According to r2SCAN, Sc2Ta4Sn3C3 (space group C2/c) has an average partial charge on scandium by Bader partitioning of 1.55 e, an average partial charge on tantalum by Bader partitioning of 1.36 e, an average partial charge on tin by Bader partitioning of -0.80 e and an average partial charge on carbon by Bader partitioning of -2.05 e.
At the r2SCAN level, Pd6AgAu2 (space group C2/m) shows an imaginary part of the interband dielectric function at 3 eV of 10 and an imaginary part of the interband dielectric function at 5 eV of 5.0.
According to r2SCAN, Mo5Cr3 (space group Cmmm) has an imaginary part of the interband dielectric function at 3 eV of 29 and an imaginary part of the interband dielectric function at 5 eV of 15.
At the r2SCAN level, KHoCr2O8 (space group P-3m1) shows a conduction-band effective mass parallel to the ab plane of 1.8 m0 and an effective electron mass in the c direction of 12 m0.
At the r2SCAN level, Zr6Ir5Cu (space group Immm) shows an imaginary part of the interband dielectric function at 0.5 eV of 58, an imaginary part of the interband dielectric function at 0.75 eV of 39, an imaginary part of the interband dielectric function at 1 eV of 36, an imaginary part of the interband dielectric function at 1.25 eV of 36, an imaginary part of the interband dielectric function at 1.5 eV of 23 and an imaginary part of the interband dielectric function at 2 eV of 14.
At the r2SCAN+U level, rhombohedral SrFe3(CO3)4 (space group R3) shows a Curie-Weiss temperature θ_CW of -8.2 K.
According to r2SCAN, DyNiSb (space group F-43m) has a mean Dy Bader volume of 16.6 Å^3, a mean Ni Bader volume of 16.4 Å^3 and a mean Sb Bader volume of 29.8 Å^3.
At the r2SCAN level, orthorhombic Mg5Pd6Cu (space group Immm) shows an unscreened Drude plasma energy of 6.31 eV, a minimum unscreened plasma energy over polarizations of 4.99 eV, a lowest bulk plasmon energy of 13.68 eV, a negative of the ratio of the real to the imaginary part of the permittivity at 633 nm of 0.86, a solar absorptivity of the opaque material of 29 % and a visible transmittance T_vis at a film thickness of 10 nm of 37 %.
At the r2SCAN level, tetragonal MgSc8S4 (space group I4/m) shows a (ρλ)_max (worst transport axis) of 32.9 ×10⁻¹⁶ Ω m².
At the r2SCAN level, tetragonal ordered Hf0.25Zr0.75Rh (space group P4/mmm) shows an elastic constant C11 of 184 GPa, an elastic constant C12 of 178 GPa, an elastic constant C13 of 170 GPa, an elastic constant C33 of 198 GPa, an elastic constant C44 of 43.8 GPa and an elastic constant C66 of 44.7 GPa.
At the r2SCAN+U level, tetragonal MgZn2MnO4 (space group I-42m) shows a V/N of 12.2 Å^3/atom.
According to r2SCAN, CrFe5 (space group Cmmm) has an electronic DOS at the Fermi energy of 0.54 per eV per atom.
At the r2SCAN level, Sc7SbS5 (space group Cmcm) shows a mean Sc Bader volume of 12.2 Å^3, a mean Sb Bader volume of 38.3 Å^3 and a mean S Bader volume of 24.9 Å^3.
According to r2SCAN, cubic Sr2NH (space group Fd-3m) has an electron DOS mass m_de of 2.3 m0, an effective density of states at the conduction band edge at 300 K of 8.6e+19 cm^-3, an energy separation between the two lowest conduction bands of 0.37 eV, a m_h* of 12 m0, a valence band DOS mass of 17 m0 and an effective density of states for holes at T = 300 K of 1.7e+21 cm^-3.
At the r2SCAN+U level, monoclinic Sr3MgCoO6 (space group C2/c) shows an effective mass m_n* for electrons 3° away from the a axis of 3.8 m0, a m_e* at 3° from the ab-plane normal of 8.2 m0 and a m_e* along b of 20 m0.
According to r2SCAN+rVV10, tetragonal BaCaBi (space group I4/mmm) has a solar absorptivity of the opaque material of 65 %, a visible transmittance T_vis at a film thickness of 10 nm of 41 %, a hyperbolic window width of 0.00 eV and an avg. Im ε_inter for λ from 800 to 2500 nm of 5.2.
At the r2SCAN level, Sm2(CN2)NCl (space group Cmmm) shows a conduction-band effective mass of 0.78 m0.
According to HSE06, orthorhombic Rb2PbO3 (space group Cmc21) has a computed band gap of 2.74 eV.
According to r2SCAN+U, trigonal K3Mg2CoF9 (space group P-3m1) has a net magnetization of 0.20 μB per atom.
At the r2SCAN+U level, tetragonal CaInCr2O8 (space group I-4m2) shows an In 5s orbital occupancy per atom of 0.6, an occupied In 5s band centre relative to the VBM of -5.96 eV, an In 5p orbital occupancy per atom of 0.7, an occupied In 5p band centre relative to the VBM of -5.58 eV, a Cr 3d orbital occupancy per atom of 3.9 and an occupied Cr 3d band centre relative to the VBM of -5.33 eV.
According to HSE06, Fr2KCeF6 (space group Fm-3m) has a computed band gap of 3.40 eV.
At the r2SCAN level, tetragonal Ta5Mo4Ir (space group P4/mmm) shows an imaginary part of the interband dielectric function at 0.5 eV of 125, an imaginary part of the interband dielectric function at 0.75 eV of 71, an imaginary part of the interband dielectric function at 1 eV of 57, an imaginary part of the interband dielectric function at 1.25 eV of 40, an imaginary part of the interband dielectric function at 1.5 eV of 28 and an imaginary part of the interband dielectric function at 2 eV of 24.
At the r2SCAN level, trigonal BaMgCr2O8 (space group P-3m1) shows a mean Ba Bader volume of 23.9 Å^3, a mean Mg Bader volume of 4.6 Å^3, a mean Cr Bader volume of 7.2 Å^3 and a mean O Bader volume of 17.0 Å^3.
At the r2SCAN+U level, orthorhombic Sr3LaCr2O8 (space group Amm2) shows an elastic constant C44 of 79.4 GPa, an elastic constant C55 of 79.3 GPa and an elastic constant C66 of 97.4 GPa.
According to HSE06, orthorhombic Ba2SnSbS5 (space group Cmc21) has a computed band gap in the presence of spin-orbit coupling of 0.00 eV.
At the r2SCAN level, MgGe2O5 (space group C2/c) shows an energy separation ΔE to the next valence band of 0.10 eV.
At the r2SCAN level, trigonal Cs2In4O7 (space group P-31m) shows a shortest In–O distance of 2.06 Å and a shortest Cs–O distance of 3.15 Å.
According to r2SCAN, orthorhombic Y3Ni3In (space group Cmcm) has a mean Y Bader volume of 16.8 Å^3, a mean Ni Bader volume of 21.4 Å^3 and a mean In Bader volume of 25.7 Å^3.
At the r2SCAN level, BaPtCuIn5 (space group Imm2) shows an elastic constant C44 of 30.3 GPa, an elastic constant C55 of 26.2 GPa and an elastic constant C66 of 41.8 GPa.
According to r2SCAN, orthorhombic Sr3(BH4)3(BO3) (space group Cmc21) has an energy separation ΔE to the next valence band of 0.00 eV.
At the HSE06 level, rhombohedral Zr3Fe8Ge (space group R3m) shows a computed band gap of 0.00 eV.
At the r2SCAN level, NaCe3S6 (space group Cmc21) shows a Na-site V_zz of 0.85 ×10²¹ V/m², an EFG asymmetry (Na) of 0.82, a magnitude of e²qQ/h at the Na site of 2.14 MHz and a highest zero-field quadrupole resonance frequency of the Na nuclei of 1.19 MHz.